one-shot HSE06 on r²SCAN+rVV10 orbitals and geometries run on unsupported (100) nanosheet comprising 6 cationic layers of t-Hf0.5Zr0.5O2 (P42/nmc), indices defined for lattice constants 3.6, 3.6, 5.2 Å, hafnium and zirconium occupying alternate planes, nothing adsorbed (remark: not checked against measurements; the film left that phase as it relaxed, and what it became depends on the search) finished: excess energy per surface area (mean of both faces, relative to the crystal) = 1.143 J/m², energy relative to the bulk monoclinic (P21/c) phase = 566.4 meV per cation
r²SCAN on r²SCAN+rVV10 geometries run on a free-standing (001) film of 4 cation layers cut from polar orthorhombic (Pca21) HfO2, polar axis c, 1×2 cell, with 1 × (O²⁻ added on the positive face and O²⁻ taken off on the negative face) per 52 Å² cell, faces named by its polarization as cut (remark: not checked against measurements; the film left that phase as it relaxed, and what it became depends on the search) finished: excess energy per surface area (mean of both faces, relative to the crystal) = 1.724 J/m², energy relative to the bulk monoclinic (P21/c) phase = 766.7 meV per cation, vacuum level at the polarization's positive face minus that at its negative face = 0.29 eV